Simulation summary

formula, system, theory, angle between two F–Al bonds at the central fluorine atom [degrees]
α-Al2O3, "defect pair of a F-on-O substitution and an interstitial H atom, charge -2, C1 symmetry, atom: the defect's F, with 2 Al as neighbours", r2SCAN, 119